DFT results

PBE gives CuAlSSe in Cc a harmonic mean of the directional hole effective masses of 0.492 m_e.
PBEsol predicts that SnSi2GeO8 in No. 2 has a harmonic mean of the directional hole effective masses of 1.337 m_e, a modulus of rigidity (Hill average) of 147.1 GPa, a polycrystalline Young's modulus (Hill) of 367.7 GPa, a maximum zone-centre vibrational frequency of the computational cell of 842.9 1/cm, an E_mix (ref. SnSi3O8 and SnGe3O8, both C2/m) of 1.235 meV per atom and a Poisson's ratio (Voigt–Reuss–Hill average) of 0.250.
GLLB-SC gives Ti2CO2 in No. 119 a harmonic mean of the directional hole effective masses of 2.505 m_e.
rev-vdW-DF2 predicts that ordered GeS0.5Se0.5 in No. 11 has a harmonic mean of the directional hole effective masses of 0.473 m_e.
PBE predicts that SnC3Si8 in No. 8 has a harmonic mean of the directional hole effective masses of 0.329 m_e.
r2SCAN gives SrTe2O6 in No. 63 a harmonic mean of the directional hole effective masses of 2.233 m_e and a maximum zone-centre vibrational frequency of the computational cell of 826.5 1/cm.
PBEsol gives Ca4SeO3 in No. 221 a harmonic mean of the directional hole effective masses of 0.568 m_e, a modulus of rigidity (Hill average) of 57.68 GPa, a polycrystalline Young's modulus (Hill) of 140.0 GPa, a maximum zone-centre vibrational frequency of the computational cell of 412.2 1/cm, a Poisson's ratio (Voigt–Reuss–Hill average) of 0.214 and a polycrystalline longitudinal elastic wave velocity vl of 6.749 km s⁻¹.
LDA gives an ultrathin sheet of ZnPtO2 in No. 129 (2L) a harmonic mean of the directional hole effective masses of 1.397 m_e.